First-principles data

Compound	Space group	Case	Theory	Remark	Result
zirconium disulfide	-	two-dimensional crystal, 180°-twisted bilayer, S-on-Zr stacking	rSCAN	-	IP 6.76 eV
SnZnTe2	-	two-dimensional crystal	HSEsol	doubtful	conduction band minimum below the vacuum level 4.61 eV
GaAlNAs	P3m1, No. 156	-	DFT-PBE	-	cell volume per atom 17.1 Å3/atom
Co2Pt3PdNi2	Pmm2, No. 25	-	SevenNet-0 (machine-learned potential)	-	Voigt–Reuss–Hill shear modulus 65.72 GPa; Young's modulus (Voigt–Reuss–Hill average) 178.8 GPa; highest phonon frequency at q = 0 for the cell used in the calculation 216.7 cm-1
W2TiRuIr4	Pmm2, No. 25	superlattice period 1 + 1	PET-MAD-S 1.6 (machine-learned potential)	-	cell volume per atom 14.7 Å3/atom
InGaSeTe	-	two-dimensional crystal, 2L, parallel, top-layer Te over bottom-layer In	PBE+D3(BJ)	doubtful	conduction band minimum below the vacuum level 4.60 eV
Ba2AsPBr2	P1, No. 1	superlattice period 3 + 3	DFT (LDA)	doubtful: it includes the strain energy of another functional's geometry	E_f -1.09 eV per atom
1T-HfS2	P-3m1	-	PBE+D3(BJ)	-	cell volume per atom 21.6 Å3/atom